{"formula": "a-InGaZnO4 model prepared by cooling at 3 K/ps", "case": "Ga atom (with a share of the trapped electrons; neighbours O at 1.88, 1.88 and 1.97 Å; nearest metal Zn at 2.51 Å; 1.41 Å from the defect) at an O vacancy (charge 0; the missing O was bonded to 2 Ga and 1 Zn; nearest metals Ga at 1.4 Å, Zn at 1.4 Å, Ga at 2.1 Å, Zn at 3.5 Å and Zn at 3.6 Å)", "xc": "DFT (r2SCAN)", "remark": "a learned potential made the glass", "increase in s-electron count within the atomic sphere relative to the same atom without the defect": 0.10}
{"formula": "amorphous 3:1:1 indium-gallium-zinc oxide", "case": "In atom (with a share of the trapped electrons; neighbours O at 2.16, 2.20, 2.25 and 2.27 Å; nearest metal In at 2.78 Å; 1.99 Å from the defect) at an O vacancy holding one H (charge -1; as H on metal; the missing O was bonded to 3 In; nearest metals In at 1.8 Å, In at 2.0 Å, In at 2.5 Å, Zn at 2.6 Å and In at 3.6 Å)", "xc": "DFT (r2SCAN)", "remark": "a learned potential made the glass; metals trap two of the electrons, and in HSE06 such forms are almost never as stable as charge +1", "increase in s-electron count within the atomic sphere relative to the same atom without the defect": 0.12}
{"formula": "amorphous In-Ga-Zn oxide (In:Ga:Zn = 2:1:1)", "case": "In atom (with a share of the trapped electrons; neighbours O at 2.11, 2.20, 2.23, 2.37 and 2.41 Å; nearest metal Ga at 2.87 Å; 1.83 Å from the defect) at an O vacancy (charge 0; the missing O was bonded to 1 In, 1 Ga and 1 Zn; nearest metals Ga at 1.4 Å, In at 1.8 Å, Zn at 2.0 Å, In at 3.6 Å and In at 3.8 Å)", "xc": "DFT (r2SCAN)", "remark": "a learned potential made the glass", "increase in s-electron count within the atomic sphere relative to the same atom without the defect": 0.06}
{"formula": "amorphous 4:1:1 indium-gallium-zinc oxide", "case": "Zn atom (with a share of the trapped electrons; neighbours O at 1.97, 1.98 and 2.47 Å; nearest metal In at 2.53 Å; 2.32 Å from the defect) at interstitial H (charge -1; as a hydroxyl; nearest metals Zn at 2.3 Å, In at 2.5 Å, In at 2.6 Å, In at 2.6 Å and In at 2.8 Å)", "xc": "DFT (r2SCAN)", "remark": "a learned potential made the glass; it may ionize in a larger cell; metals trap two of the electrons, and in HSE06 such forms are almost never as stable as charge +1", "increase in s-electron count within the atomic sphere relative to the same atom without the defect": 0.09}
{"formula": "amorphous 2:2:1 indium-gallium-zinc oxide", "case": "In atom (with a share of the trapped electrons; neighbours O at 2.13, 2.21, 2.25, 2.37 and 2.45 Å; nearest metal Ga at 2.59 Å; 3.74 Å from the defect) at interstitial H (charge -1; as a hydroxyl; nearest metals Zn at 2.3 Å, Zn at 2.4 Å, Ga at 2.7 Å, Zn at 2.7 Å and Ga at 2.7 Å)", "xc": "DFT (r2SCAN)", "remark": "a learned potential made the glass; the structure isn't a minimum in HSE06; metals trap two of the electrons, and in HSE06 such forms are almost never as stable as charge +1", "increase in s-electron count within the atomic sphere relative to the same atom without the defect": 0.10}
{"formula": "amorphous 3:1:2 indium-gallium-zinc oxide", "case": "In atom (with a share of the trapped electrons; neighbours O at 2.22, 2.25, 2.28 and 2.35 Å; nearest metal In at 3.03 Å; 1.52 Å from the defect) at an O vacancy (charge 0; the missing O was bonded to 2 In and 1 Ga; nearest metals In at 1.5 Å, In at 1.6 Å, Ga at 2.9 Å, Ga at 3.1 Å and In at 3.4 Å)", "xc": "DFT (r2SCAN)", "remark": "a learned potential made the glass; it may ionize in a larger cell; includes a lasting rearrangement of the glass", "increase in s-electron count within the atomic sphere relative to the same atom without the defect": 0.17}
{"formula": "amorphous In-Ga-O with In:Ga = 3:1", "case": "Ga atom (with a share of the trapped electrons; neighbours O at 1.83, 1.88 and 2.03 Å; nearest metal In at 2.70 Å; 2.69 Å from the defect) at an O vacancy holding one H (charge -1; as H on metal; the missing O was bonded to 1 In and 2 Ga; nearest metals Ga at 1.8 Å, In at 2.0 Å, Ga at 2.7 Å, Ga at 3.0 Å and Ga at 3.5 Å)", "xc": "DFT (r2SCAN)", "remark": "a learned potential made the glass; it may ionize in a larger cell; metals trap two of the electrons, and in HSE06 such forms are almost never as stable as charge +1", "increase in s-electron count within the atomic sphere relative to the same atom without the defect": 0.14}
{"formula": "amorphous In-Zn-O with In:Zn = 1:1", "case": "In atom (with a share of the trapped electrons; neighbours O at 2.15, 2.17, 2.28 and 2.40 Å; nearest metal In at 2.83 Å; 1.9 Å from the defect) at an O vacancy (charge 0; the missing O was bonded to 3 In; nearest metals In at 1.8 Å, In at 1.9 Å, In at 2.7 Å, Zn at 3.0 Å and Zn at 3.3 Å)", "xc": "DFT (r2SCAN)", "remark": "a learned potential made the glass", "increase in s-electron count within the atomic sphere relative to the same atom without the defect": 0.09}